Calculated properties

[r2SCAN] Ga₂AsP(110)–TiSi₂ interface: energy per unit interface area = 1.10 J/m2
[r2SCAN] InAlAs₂(110)–ScSi interface: energy per unit interface area = 0.303 J/m2
[r2SCAN] Li on Ge(110): energy per unit interface area = -1.75 J/m2
[r2SCAN] AlGaAs₂(110)–Sc₃Si₅ interface: energy per unit interface area = 0.172 J/m2